First-principles data

- Co4 Ga5 Pt1 in R3̄m: DFT (r2SCAN) mass density 9.77 g/cm3, signed distance to the hull of all other phases (positive above) 53 meV/atom, cohesive energy 4.13 eV per atom, N(E_F) 0.44 per eV per atom
- Hg1 O3 Ta1 in P4₁2₁2: DFT (r2SCAN) computed band gap 3.20 eV
- B2 C3 Hf3 Ti1 in P3m1: DFT (r2SCAN) phonon-limited resistivity at room temperature along the most conductive direction (r2SCAN) 19.03 μΩ-cm, resistivity anisotropy ρ_max/ρ_min (r2SCAN) 1.15, phonon contribution to the resistivity at 77 K (Ziman formula, r2SCAN meta-GGA) 1.47 μΩ-cm, phonon-limited temperature coefficient of resistivity α (300 K) 0.508 % per K, Drude relaxation time at room temperature (r2SCAN) 17.7 fs, r2SCAN plasma frequency 3.65 eV
- SrO2 in Pa-3: r²SCAN+rVV10 mass density 4.22 g/cm3, signed distance to the hull of all other phases (positive above) 123 meV/atom, cohesive energy 4.59 eV per atom; vs measured: SrO2 (I4/mmm): density 4.78 g/cm³
- Mg3 Mn2 Mo7 N14 O1 Zn3 in P3m1: DFT (r2SCAN) largest atom-resolved magnetic moment 3.92 μB, saturation magnetisation μ_0M_s 0.00 T, energy by which FM order is favored over the best competing order -171 meV per magnetic atom
- Ca3 In1 O1 in Pm3̄m: DFT (r2SCAN) (remark: the magnetic order is undecided) net magnetic moment μ 0.06 μ_B/atom
- Ge1 Ir1 in Pnma: revTPSS mass density 14.40 g/cm3, N(E_F) 0.53 per eV per atom
- BiMg2Sc3S8 in R-3m: DFT (r2SCAN) formation enthalpy -1.72 eV per atom